Calculated properties

chalcopyrite CdSnAs2 (I-42d), +0.8% biaxial strain in the (110) plane; MACE-MPA-0+D3(BJ) (machine-learned potential); V/N: 28.5 Å^3/atom